hcp Ru (112̄1)[11̄00] symmetric tilt grain boundary containing C, replacing the least crowded ruthenium atom, one solute atom for every 0.84 nm² by r²SCAN (remark: this method missed its lab check; the solute relaxes over 1 Å off that site) => E_seg relative to an interstitial site in bulk Ru (negative if bound) 0.79 eV